{"compound": "Ba2PoMnO6", "space_group": "Fm-3m", "system": "(110) surface, 11.6 Å film", "method": "GGA-PBEsol", "remark": "not the ground state", "net moment [μB per atom]": 0.30}
{"compound": "Cr4Fe (001)", "space_group": "C2/m, No. 12", "system": "9.5 Å film", "method": "GGA-PBEsol", "net moment [μB per atom]": 0.26}
{"compound": "FePd2Zn", "system": "(110)-oriented slab, about 8 Å thick, with Ag for the outermost Zn", "method": "HSE", "net moment [μB per atom]": 0.94}
{"compound": "Y3MnAl3SiGe", "space_group": "P-6, No. 174", "method": "WC", "net moment [μB per atom]": 0.19}